DFT results

## SrAl2Te4 (space group I422), -2.25% biaxial strain in the (001) plane, other dimensions held
rVV10 results
energy relative to the unstrained cell: 6.901 meV/atom
mean in-plane stress, positive in tension: -1.523 GPa

## Mo₂N₄Ru₂Ti₃V (space group C2)
optPBE-vdW results
volume: 11.9 Å³ per atom

## FePV (space group P6₃/mmc)
PET-OMat-S (machine-learned potential) results
lowest optical phonon at the zone centre (negative if imaginary): -147.1 cm⁻¹

## Cd₅S₂Se₂Te₂Zn (space group Cm)
GGA-PBEsol results
longitudinal speed of sound in a polycrystal: 3.662 km/s
transverse speed of sound in a polycrystal: 1.732 km/s
elastic Debye temperature: 191.6 K

## Ba₂Ca₂GeS₈Si (space group Pm)
GGA-PBEsol results
hole mass (harmonic mean over directions): 0.685 m_e
highest zone-centre vibration of the computed cell: 544.2 cm⁻¹

## GaZnZr (space group C2/m), lattice parameters set to ZrAuGa values
r²SCAN results
mean distance to the nearest neighbour: 2.669 Å
mean distance from the Zn site to its 10 nearest neighbours: 2.876 Å

## At₄Cd₄Cl₃F (space group I-42m)
PET-MAD-S 1.6+D3(BJ) (machine-learned potential) results
remark: without LO-TO splitting
top optical phonon: 305 cm⁻¹

## Mn3Ni (space group Pm-3m)
GGA-PBEsol results
remark: doubtful
density of states within about 0.2 eV of the Fermi level: 1.340 states/eV per atom
mean Fermi velocity: 2.698 10⁵ m/s
shear modulus (Hill average): 161.5 GPa
Young's modulus (Hill average): 410.4 GPa
elastic constant C11: 432.7 GPa
elastic constant C12: 230.7 GPa

## MgZn4O5 (space group I-4)
LDA results
elastic constant C13: 148.8 GPa
elastic constant C33: 178.8 GPa
elastic constant C44: 61.18 GPa
Poisson's ratio (Hill average): 0.399
longitudinal speed of sound in a polycrystal: 6.203 km/s
transverse speed of sound in a polycrystal: 2.548 km/s

## AlIn₄N₅ (space group Imm2)
GGA-PBEsol results
volume: 14.3 Å³ per atom

## Al₂NbV (space group I4/mmm)
OFR2 results
remark: doubtful: it includes the strain energy of another functional's geometry
energy of formation: -0.28 eV per atom

## InN₂V₄Zn (space group P-6m2)
LDA results
density of states within about 0.2 eV of the Fermi level: 0.731 states/eV per atom